DFT results

Compound  Symmetry  Case  Functional  DOS near EF (about ±0.4 eV) [states/eV per atom]
Ge3SiSn2  P3m1  Sn-site In (In_Sn) (next to 3 Ge and 1 Si), on 1 of 8 sublattice sites  PBEsol  0.148